Calculated properties

[ωB97M-V//PBE0-D3(BJ)] gas-phase reaction LaCl2 → LaCl + Cl (remark: not checked against measurements; spin-contaminated; a ground state's spin is unsure): bond dissociation enthalpy (BDE) at 298 K = 506.5 kJ/mol, reaction Gibbs free energy at 298 K and 1 bar = 475 kJ/mol, reaction Gibbs free energy at 500 K and 1 bar = 453 kJ/mol, reaction Gibbs free energy at 700 K and 1 bar = 431 kJ/mol
[ωB97M-V//PBE0-D3(BJ)] gas-phase reaction Se(SMe)2 → Se(SMe) + SMe (remark: not checked against measurements): bond dissociation enthalpy (BDE) at 298 K = 204.4 kJ/mol, reaction Gibbs free energy at 298 K and 1 bar = 154 kJ/mol, reaction Gibbs free energy at 500 K and 1 bar = 119 kJ/mol, reaction Gibbs free energy at 700 K and 1 bar = 84 kJ/mol
[r2SCAN-D4//PBE0-D3(BJ)] the gas-phase reaction WO(OiPr)4 → WO(OiPr)3 + OiPr (remark: not checked against measurements): bond dissociation enthalpy (BDE) at 298 K = 376.3 kJ/mol
[ωB97M-V//PBE0-D3(BJ)] gas-phase reaction BMe2I → BMeI + Me (remark: not checked against measurements): bond dissociation enthalpy (BDE) at 298 K = 443.4 kJ/mol, reaction Gibbs free energy at 298 K and 1 bar = 394 kJ/mol, reaction Gibbs free energy at 500 K and 1 bar = 360 kJ/mol, reaction Gibbs free energy at 700 K and 1 bar = 326 kJ/mol
[ωB97M(2)//PBE0-D3(BJ)] gas-phase reaction BCl3 → BCl2 + Cl (remark: not checked against measurements): bond dissociation enthalpy (BDE) at 298 K = 497.6 kJ/mol
[ωB97M-V//PBE0-D3(BJ)] gas-phase reaction SiH3(OiPr) → SiH2(OiPr) + H: bond dissociation enthalpy (BDE) at 298 K = 387.7 kJ/mol, reaction Gibbs free energy at 298 K and 1 bar = 353 kJ/mol, reaction Gibbs free energy at 500 K and 1 bar = 329 kJ/mol, reaction Gibbs free energy at 700 K and 1 bar = 303 kJ/mol
[r2SCAN-D4//PBE0-D3(BJ)] the gas-phase reaction Si(OMe)3(OtBu) → Si(OMe)3 + OtBu (remark: not checked against measurements): bond dissociation enthalpy (BDE) at 298 K = 491.3 kJ/mol
[ωB97M-V//PBE0-D3(BJ)] gas-phase reaction TaF4(OH) → TaF4 + OH (remark: not checked against measurements): bond dissociation enthalpy (BDE) at 298 K = 478.2 kJ/mol, reaction Gibbs free energy at 298 K and 1 bar = 433 kJ/mol, reaction Gibbs free energy at 500 K and 1 bar = 402 kJ/mol, reaction Gibbs free energy at 700 K and 1 bar = 371 kJ/mol
[r2SCAN-D4//PBE0-D3(BJ)] gas-phase reaction MoO2Cl2(AsH3) → MoO2Cl2 + AsH3 (remark: this method missed its lab check): bond dissociation enthalpy (BDE) at 298 K = 6.2 kJ/mol
[CCSD(T)//PBE0-D3(BJ)] the gas-phase reaction WBr6 → WBr5 + Br (remark: spin-orbit coupling is treated only roughly): bond dissociation enthalpy (BDE) at 298 K = 122.5 kJ/mol
[r2SCAN-D4//PBE0-D3(BJ)] the gas-phase reaction NbCl4(NEtMe) → NbCl4 + NEtMe (remark: not checked against measurements): bond dissociation enthalpy (BDE) at 298 K = 239.9 kJ/mol
[ωB97M(2)//PBE0-D3(BJ)] the gas-phase reaction ZrMe → Zr + Me (remark: not checked against measurements; a ground state's spin is unsure; spin-orbit coupling is treated only roughly): bond dissociation enthalpy (BDE) at 298 K = 248.1 kJ/mol
[CCSD(T)//PBE0-D3(BJ)] gas-phase reaction AsBr2 → AsBr + Br: bond dissociation enthalpy (BDE) at 298 K = 242.4 kJ/mol
[PBE0-D3(BJ)] the gas-phase reaction Sr(NMe2)2 → Sr(NMe2) + NMe2 (remark: not checked against measurements): bond dissociation enthalpy (BDE) at 298 K = 233.4 kJ/mol, reaction entropy at a temperature of 298 K and a pressure of 1 bar = 172 J/(mol K)
[ωB97M-V//PBE0-D3(BJ)] the gas-phase reaction BEtCl2 → BCl2 + Et (remark: not checked against measurements): bond dissociation enthalpy (BDE) at 298 K = 437.3 kJ/mol, reaction Gibbs free energy at 298 K and 1 bar = 382 kJ/mol, reaction Gibbs free energy at 500 K and 1 bar = 343 kJ/mol, reaction Gibbs free energy at 700 K and 1 bar = 305 kJ/mol
[CCSD(T)//PBE0-D3(BJ)] the gas-phase reaction AuMe3(PF3) → AuMe3 + PF3: bond dissociation enthalpy (BDE) at 298 K = 106.2 kJ/mol
[ωB97M(2)//PBE0-D3(BJ)] gas-phase reaction AlMe2(tBu) → AlMe2 + tBu (remark: not checked against measurements): bond dissociation enthalpy (BDE) at 298 K = 296.9 kJ/mol
[ωB97M-V//PBE0-D3(BJ)] the gas-phase reaction Ba(iPrCp)2 → Ba(iPrCp) + iPrCp (remark: not checked against measurements): bond dissociation enthalpy (BDE) at 298 K = 384.9 kJ/mol, reaction Gibbs free energy at 298 K and 1 bar = 322 kJ/mol, reaction Gibbs free energy at 500 K and 1 bar = 277 kJ/mol, reaction Gibbs free energy at 700 K and 1 bar = 232 kJ/mol
[r2SCAN-D4//PBE0-D3(BJ)] the gas-phase reaction Si(OMe)3(Me-amd) → Si(OMe)2(Me-amd) + OMe, Me-amd: N,N'-dimethylacetamidinato (remark: not checked against measurements): bond dissociation enthalpy (BDE) at 298 K = 429.7 kJ/mol
[PBE0-D3(BJ)] the gas-phase reaction Ti(NMe2)3(OH) → Ti(NMe2)2(OH) + NMe2 (remark: not checked against measurements): bond dissociation enthalpy (BDE) at 298 K = 306.7 kJ/mol, reaction entropy at a temperature of 298 K and a pressure of 1 bar = 195 J/(mol K)
[r2SCAN-D4//PBE0-D3(BJ)] gas-phase reaction AsMe2(OH) → AsMe2 + OH (remark: not checked against measurements): bond dissociation enthalpy (BDE) at 298 K = 341.0 kJ/mol
[ωB97M-V//PBE0-D3(BJ)] gas-phase reaction SiH3(NiPr2) → SiH3 + NiPr2 (remark: not checked against measurements): bond dissociation enthalpy (BDE) at 298 K = 371.4 kJ/mol, reaction Gibbs free energy at 298 K and 1 bar = 320 kJ/mol, reaction Gibbs free energy at 500 K and 1 bar = 284 kJ/mol, reaction Gibbs free energy at 700 K and 1 bar = 249 kJ/mol
[PBE0-D3(BJ)] gas-phase reaction Cu(hfac)2(NH3) → Cu(hfac)2 + NH3, hfac: hexafluoroacetylacetonato (remark: this method missed its lab check): bond dissociation enthalpy (BDE) at 298 K = 58.7 kJ/mol, reaction entropy at a temperature of 298 K and a pressure of 1 bar = 120 J/(mol K)
[ωB97M(2)//PBE0-D3(BJ)] gas-phase reaction AlF3(SMe2) → AlF3 + Me2S (remark: this method missed its lab check): bond dissociation enthalpy (BDE) at 298 K = 122.9 kJ/mol
[PBE0-D3(BJ)] gas-phase reaction In(iPr-amd)3 → In(iPr-amd)2 + iPr-amd, iPr-amd: N,N'-diisopropylacetamidinato (remark: not checked against measurements): bond dissociation enthalpy (BDE) at 298 K = 329.3 kJ/mol, reaction entropy at a temperature of 298 K and a pressure of 1 bar = 235 J/(mol K)
[PBE0-D3(BJ)] the gas-phase reaction W(SiMe3)F5 → WF5 + SiMe3 (remark: not checked against measurements): bond dissociation enthalpy (BDE) at 298 K = 183.2 kJ/mol, reaction entropy at a temperature of 298 K and a pressure of 1 bar = 194 J/(mol K)
[ωB97M-V//PBE0-D3(BJ)] gas-phase reaction SnF3Cl → SnF2Cl + F: bond dissociation enthalpy (BDE) at 298 K = 446.9 kJ/mol, reaction Gibbs free energy at 298 K and 1 bar = 403 kJ/mol, reaction Gibbs free energy at 500 K and 1 bar = 372 kJ/mol, reaction Gibbs free energy at 700 K and 1 bar = 342 kJ/mol
[r2SCAN-D4//PBE0-D3(BJ)] gas-phase reaction InHF2 → InF2 + H (remark: not checked against measurements): bond dissociation enthalpy (BDE) at 298 K = 276.0 kJ/mol
[ωB97M-V//PBE0-D3(BJ)] the gas-phase reaction BiCl2(NH2) → BiCl2 + NH2 (remark: not checked against measurements): bond dissociation enthalpy (BDE) at 298 K = 232.2 kJ/mol, reaction Gibbs free energy at 298 K and 1 bar = 188 kJ/mol, reaction Gibbs free energy at 500 K and 1 bar = 157 kJ/mol, reaction Gibbs free energy at 700 K and 1 bar = 127 kJ/mol
[PBE0-D3(BJ)] the gas-phase reaction SiMe3(OH) → SiMe3 + OH (remark: not checked against measurements): bond dissociation enthalpy (BDE) at 298 K = 521.0 kJ/mol, reaction entropy at a temperature of 298 K and a pressure of 1 bar = 150 J/(mol K)
[ωB97M-V//PBE0-D3(BJ)] gas-phase reaction Si(NMe2)3(OtBu) → Si(NMe2)2(OtBu) + NMe2 (remark: not checked against measurements): bond dissociation enthalpy (BDE) at 298 K = 426.5 kJ/mol, reaction Gibbs free energy at 298 K and 1 bar = 363 kJ/mol, reaction Gibbs free energy at 500 K and 1 bar = 320 kJ/mol, reaction Gibbs free energy at 700 K and 1 bar = 278 kJ/mol
[CCSD(T)//PBE0-D3(BJ)] the gas-phase reaction B(allyl)Me2 → BMe2 + allyl (remark: not checked against measurements; the program warned about an electronic state): bond dissociation enthalpy (BDE) at 298 K = 366.1 kJ/mol